Computed values

hybrid DFT (HSE06) predicts that a V_O-Y_Zr pair in ordered Hf0.5Zr0.5O2 (Pc) (polar orthorhombic phase, Hf and Zr in alternate (001) planes, charge +2, spin 1/2, on the O site with 1 Hf and 2 Zr at a mean 2.11 Å, about C1 symmetry, nucleus: Zr with 7 O at 2.02 to 2.27 Å, 3.07 Å from the atom with the most spin) has a quadrupole coupling eQVzz/h of ⁹¹Zr of -21.7 MHz, a field-gradient asymmetry η of 0.64, a net spin on the atom (in its Voronoi cell) of -0.007 electrons, a net s spin on the atom (in its PAW sphere) of -0.001 electrons and a net d spin on the atom (in its PAW sphere) of -0.005 electrons.

DD-PBE0 on HSE06 geometries gives La on Zr's site next to Si on Zr's site in monoclinic ZrO2 (P21/c) (charge 0, spin 1/2, about C1 symmetry, nucleus: Zr with 7 O at 2.03 to 2.24 Å, 2.22 Å from the atom with the most spin) (remark: a lower, rearranged state exists) a quadrupole coupling eQVzz/h of ⁹¹Zr of 29.8 MHz and a net spin on the atom (in its Voronoi cell) of -0.008 electrons.